When Ca₂InN in Cmcm, no. 63 is calculated with linear response in PBEsol, the electron-phonon coupling parameter λ_el-ph is 0.66.

When a (001) slab of SrCaYBiO₆ in P1̄, no. 2 is calculated with r2SCAN, the surface energy per unit area is 1.11 J m-2.

When a (101) slab of TaRu₂ in Pnma, no. 62 is calculated with r²SCAN+rVV10, the surface energy per unit area is 3.28 J m-2.

When Y₁₂Co₆Al in Im3̄, no. 204 is calculated with Meep, on r²SCAN, the WGP extinction ratio at 365 nm is 23.6 dB and the pass-axis transmittance of the wire grid at 365 nm is 66 %.

We ran r2SCAN on Y₆CdSi₂ in Immm, no. 71 and found that its V/N is 26.6 A^3/atom.

We ran r²SCAN+U on Na₂CuFeO₄ in P2/m, no. 10 and found that its calculated density is 4.40 g cm⁻³, its energy above the convex hull of competing phases is 58 meV/atom and its N(E_F) is 0.37 per eV per atom.

When Sc₂MnH₆ in Fm3̄m, no. 225 is calculated with Boltzmann equation in r²SCAN, the mean phonon Γ/ω (r2SCAN, 300 K) is 2.5 %.

When In₂Te in P3̄m1, no. 164 is calculated with Boltzmann equation in r²SCAN+rVV10, the r2SCAN BTE mode-averaged phonon linewidth normalized by frequency at 300 K is 6.53 %.

When FeIn(BO3)2 in R-3 is calculated with r²SCAN+U, the calculated minimum direct band gap is 2.63 eV.

When thorium (Th) in Fm3̄m, no. 225 is calculated with r2SCAN, the magnetic moment is 0.00 μB/atom.

We ran derived from displacements and Berry phases for the dielectric response (r²SCAN+U) on ferric molybdate (Fe₂Mo₃O₁₂) in Pbcn, no. 60 and found that its frequency of the softest polar mode is 67 cm-1.

We ran r²SCANh on CuHgMn2O6 in C2/m and found that its magnetic moment is 0.00 μB/atom.

When La₂Sc₂O in P4/mmm, no. 123 is calculated with r2SCAN, the V/N is 24.2 A^3/atom.

When SrY₂S₄ in Pnma, no. 62 is calculated with r2SCAN, the κ_lat along the a axis at 300 K from the phonon Boltzmann equation in r2SCAN is 1.47 W m-1 K-1, the κ_L along b at 300 K (r2SCAN, phonon BTE) is 3.96 W m-1 K-1, the lattice thermal conductivity along [001] at 300 K obtained by solving the BTE with r2SCAN force constants is 2.06 W m-1 K-1, the κ-weighted median phonon MFP (r2SCAN, BTE, 300 K) is 24.2 nm, the isotopically pure average lattice thermal conductivity at 300 K (r2SCAN, BTE) is 2.51 W m-1 K-1 and the 4ph scattering rate Γ_4ph normalised by the total rate for heat-carrying modes at 300 K (BTE with r2SCAN force constants) is 10.0 %.

When Sn₂SiS₆ in C2/c, no. 15 is calculated with phonons at Γ and the response to a field (r²SCAN+rVV10), the DC dielectric constant specified in the AMSET settings is 9.0 and the effective polar optical phonon energy ħω_po is 26 meV.

When LiLa₂NbO₆ in P2₁/c, no. 14 is calculated with r2SCAN, the κ_lat along the a axis at 300 K from the phonon Boltzmann equation in r2SCAN is 2.17 W m-1 K-1, the κ_L along b at 300 K (r2SCAN, phonon BTE) is 1.63 W m-1 K-1, the lattice thermal conductivity along [001] at 300 K obtained by solving the BTE with r2SCAN force constants is 2.18 W m-1 K-1, the κ-weighted median phonon MFP (r2SCAN, BTE, 300 K) is 19.5 nm, the isotopically pure average lattice thermal conductivity at 300 K (r2SCAN, BTE) is 2.02 W m-1 K-1 and the 4ph scattering rate Γ_4ph normalised by the total rate for heat-carrying modes at 300 K (BTE with r2SCAN force constants) is 8.0 %.

When Hf₃TiO₈ in P1̄, no. 2 is calculated with r2SCAN, the calculated density is 8.84 g cm⁻³, the energy above the convex hull of competing phases is 27 meV/atom and the crystal binding energy relative to isolated atoms is 7.53 eV per atom.

We ran r2SCAN on a (121) slab of orthorhombic SRO and found that its surface energy per unit area is 1.39 J m-2.

We ran r²SCAN+rVV10 on CsInI2 in R-3m and found that its bulk modulus is 14 GPa.

We ran r2SCAN on a (001) slab of cesium tetrabromogallate (CsGaBr₄) in Pnma, no. 62 and found that its surface energy per unit area is 0.06 J m-2.

We ran r2SCAN on the (111) surface of MgAg2Sn in Fm-3m and found that its surface energy per unit area is 0.55 J m-2.

When a (0001) slab of Th₂Zn₂Te in R3̄m, no. 166 is calculated with r²SCAN+rVV10, the work function Φ is 4.34 eV.

When Lu₂ZrO₅ in Cmcm, no. 63 (temperature: 300, grain: 20, mass of: Lu, mass: 27.0) is calculated with Boltzmann equation in r²SCAN, with Lu's mass set to 27, the orientationally averaged lattice thermal conductivity κ_lat with boundary scattering in 20 nm grains and the mass of one element changed (r²SCAN-BTE, T = 300 K) is 4.69 W m-1 K-1.

We ran r²SCAN's bands fitted to HSE06's (with spin-orbit coupling) on kesterite Ag₂ZnGeS₄ (temperature: 600, bands: hse06, doping: 19) and found that its E_g used (HSE06+SOC, < 0 for band overlap) is 2.17 eV.

We ran r²SCAN+rVV10 on Ti₂NbZn in I4/mmm, no. 139 and found that its bulk modulus is 127 GPa.

We ran r²SCAN, with independent particles on ScAgGe in P6̄2m, no. 189 and found that its 365 nm k value of the film is 2.56 and its n (film, λ = 365 nm) is 2.48.

We ran r2SCAN on half-Heusler MgNiSb in F4̄3m, no. 216 and found that its ω_p,min over all directions is 5.92 eV, its ω_p (maximum over directions) is 5.92 eV, its a-axis plasma energy ħω_p is 5.92 eV, its b-axis plasma frequency is 5.92 eV, its c-axis plasma frequency is 5.92 eV and its Fermi velocity (RMS average) is 7.22 10⁵ m/s.

When Sr₂Ca₃Bi₄ in P2₁/c, no. 14 is calculated with r²SCAN+rVV10, the magnetic moment is 0.00 μB/atom.

When Ti₆ON₅ in C2/m, no. 12 is calculated with r2SCAN, the electrical resistivity of a square nanowire 8 nm wide at 300 K (r2SCAN, with any SOC correction) is 40.3 μΩ·cm, the electron Drude lifetime τ_D at T = 300 K from r2SCAN, with spin–orbit correction if any is 5.4 fs, the r2SCAN Ziman electron-phonon resistivity at 77 K, SOC-corrected where applicable is 2.53 μΩ·cm, the r2SCAN plasma energy including any spin-orbit correction is 4.92 eV, the r2SCAN phonon-limited temperature coefficient of resistivity α at 300 K with any correction for spin-orbit coupling is 0.439 % per K and the resistivity anisotropy ρ_max/ρ_min (r2SCAN, with any spin-orbit correction) is 1.71.

When copper magnesium tin sulfide (Cu₂MgSnS₄) in P4̄2m, no. 111 is calculated with strained cells' levels (r²SCAN, without spin-orbit coupling), the deformation potential Ξ of the conduction band is 3.3 eV.

When a (303̄2) slab of YPdIn in P6̄2m, no. 189 is calculated with r2SCAN, the work function Φ is 3.67 eV.

When Sc₂MgZn₃ in P3̄m1, no. 164 is calculated with r2SCAN, the rigidity modulus is 47 GPa and the elastic modulus (E) is 116 GPa.